Computed values

At the HSE06 on r²SCAN geometries level, an O atom (bonded to 1 Ga and 2 Zn; 3.54 Å from the defect) at interstitial H (charge +1; as a hydroxyl; nearest metals Zn at 2.3 Å, In at 2.4 Å, In at 2.6 Å, In at 2.7 Å and In at 3.5 Å) in In-Ga-Zn oxide (amorphous, 3:2:1 metal atomic ratio) (remark: such values missed their lab check; a learned potential made the glass) shows a ¹⁷O NMR quadrupolar coupling parameter C_Q of -4.75 MHz.
At the HSE06 on r²SCAN geometries level, an O atom (bonded to 3 Ga and 1 Zn; 2.94 Å from the defect) at an O vacancy holding one H (charge -1; as H on metal; the missing O was bonded to 2 Ga and 1 Zn; nearest metals Ga at 1.5 Å, Ga at 1.5 Å, Zn at 2.1 Å, Zn at 3.5 Å and Zn at 3.6 Å) in In-Ga-Zn oxide (amorphous, 1:4:1 metal atomic ratio) (remark: such values missed their lab check; a learned potential made the glass; metals trap two of the electrons, and in HSE06 such forms are almost never as stable as charge +1) shows a ¹⁷O NMR quadrupolar coupling parameter C_Q of -2.38 MHz.